Within DFT (r2SCAN), LaCuZn₃ in Cmcm, no. 63 is found to have a volume of 18.8 Å³/atom.
Ni₃Ir in R3̄m, no. 166 was studied in DFT (r2SCAN), where its volume equals 11.8 Å³/atom.
Within DFT (r2SCAN), Na2MnCrSe4 in P2/m is found to have a volume of 21.1 Å³/atom.
LiCr2S4 in Fd-3m was studied in DFT (r2SCAN), where its volume equals 17.7 Å³/atom.
CrMn₂SnN in P4/mmm, no. 123 was studied in DFT (r2SCAN), where its volume equals 13.9 Å³/atom.
YbMo₆Se₈ in R3̄, no. 148 was studied in DFT (r2SCAN), where its volume equals 20.8 Å³/atom.
Within r2SCAN+rVV10, C₂₂H₂₂N₆O₄ in P1̄, no. 2 is found to have a volume of 8.9 Å³/atom.
Li₄PdCd in Cmcm, no. 63 was studied in DFT (r2SCAN), where its volume equals 15.8 Å³/atom.
Within DFT (r2SCAN), K₆Cu₂O₅ in C2/m, no. 12 is found to have a volume of 19.2 Å³/atom.
Within DFT (r2SCAN), Na₅CeO₅ in C2/m, no. 12 is found to have a volume of 14.5 Å³/atom.
Within r2SCAN+rVV10, Ra2PaAs3 in C2/m is found to have a volume of 33.6 Å³/atom.
K₃SnCl₆ in R3̄, no. 148 was studied in r2SCAN+rVV10, where its volume equals 30.3 Å³/atom.
Within r2SCAN+rVV10, Y3ZrSb4 in Cmmm is found to have a volume of 28.1 Å³/atom.
Li₄AsF in Cmc2₁, no. 36 was studied in DFT (r2SCAN), where its volume equals 13.1 Å³/atom.
Y₄W₂Si₃C₃ in C2/c, no. 15 was studied in DFT (r2SCAN), where its volume equals 16.7 Å³/atom.
Within r2SCAN+rVV10, CaPu₂Br₆ in C2/m, no. 12 is found to have a volume of 32.0 Å³/atom.
C18H16O5 in Cc was studied in r2SCAN+rVV10, where its volume equals 9.2 Å³/atom.
Within DFT (r2SCAN), RhPd2 in Immm is found to have a volume of 14.7 Å³/atom.
HfPd₈Al₂ in Immm, no. 71 was studied in DFT (r2SCAN), where its volume equals 15.4 Å³/atom.
SrCaMg2Ag4 in R-3m was studied in DFT (r2SCAN), where its volume equals 24.7 Å³/atom.
Within DFT (r2SCAN), CaScCu₂ in P4/mmm, no. 123 is found to have a volume of 19.4 Å³/atom.
Li₂V(AsO₄)(CO₃) in P2₁/m, no. 11 was studied in DFT (r2SCAN), where its volume equals 11.6 Å³/atom.
BiCdF6 in P-31c was studied in DFT (r2SCAN), where its volume equals 16.5 Å³/atom.
Rb₂NaAsF₆ in Fm3̄m, no. 225 was studied in DFT (r2SCAN), where its volume equals 16.1 Å³/atom.
Within DFT (r2SCAN), HfZr₂Rh in P4/mmm, no. 123 is found to have a volume of 20.0 Å³/atom.
Within r2SCAN+rVV10, K₄TlBr₅ in I4/m, no. 87 is found to have a volume of 35.2 Å³/atom.
Ba₂CuUO₆ in I4/mmm, no. 139 was studied in r2SCAN+U, where its volume equals 14.9 Å³/atom.
V₃Rh₂Ir in Cmmm, no. 65 was studied in DFT (r2SCAN), where its volume equals 13.6 Å³/atom.
Within DFT (r2SCAN), LaNiRhGaAs in P4/nmm, no. 129 is found to have a volume of 17.9 Å³/atom.
Cs₄NaU₃O₁₂ in Im3̄m, no. 229 was studied in DFT (r2SCAN), where its volume equals 17.7 Å³/atom.
Within DFT (r2SCAN), Sc2Ga2Sn in P4/mbm is found to have a volume of 19.9 Å³/atom.
Within DFT (r2SCAN), Ba₅I₂O₁₂ in Pnma, no. 62 is found to have a volume of 16.4 Å³/atom.